Computed values

We ran r2SCAN on tetragonal CoInGe [P4/nmm, #129] and found that its V/N is 16.5 A^3/atom.
We ran BEEF-vdW on MoPd4Ag [Pmmm] and found that its density of states within about 0.2 eV of the Fermi energy is 0.624 states/eV per atom.
When rhombohedral InGaAl₅P₇ [R3m, #160] is calculated with GFN1-xTB (tight binding), the V/N is 22.2 A^3/atom.
We ran HSE12s on hexagonal Mo₂Co₃Si [P6₃/mmc, #194] and found that its density of states within about 0.4 eV of the Fermi energy is 0.497 states/eV per atom.
We ran r2SCAN+SOC on orthorhombic FeMoB₂ [Amm2, #38] and found that its net magnetic moment μ is 0.59 μB per atom.
When NdBi2O4Cl [P4/mmm] is calculated with r2SCAN, the E_form is -2.21 eV/atom.
When InAl3NAs3 [P3m1] is calculated with PBEsol, the calculated bandgap is 0.00 eV.
We ran r2SCAN on cubic Zr₃TaC₄ [Pm-3m, #221] and found that its density of states within about 0.2 eV of the Fermi energy is 0.177 states/eV per atom, its Voigt–Reuss–Hill shear modulus is 192.9 GPa, its Hill-averaged Young's modulus is 463.0 GPa, its second-order elastic constant C11 is 528.4 GPa, its second-order elastic constant C12 is 121.4 GPa and its second-order elastic constant C44 is 186.2 GPa.